GaCrSbO6 (P42nm); r2SCAN+U; elastic modulus c$_{11}$: 299 GPa; elastic modulus c$_{12}$: 190 GPa; elastic modulus c$_{13}$: 163 GPa; elastic modulus c$_{33}$: 462 GPa; elastic modulus c$_{44}$: 73.6 GPa; elastic modulus c$_{66}$: 220 GPa
monoclinic Cl4 K2 Rb1 Tl1 (P2/m); r2SCAN with spin–orbit coupling; spin splitting ΔE$_{VB}$: 0.00 meV; valence-band spin-splitting constant: 0.00 eV Å; energy separation of the spin-split conduction bands: 0.00 meV; k-linear conduction-band spin-splitting coefficient: 0.00 eV Å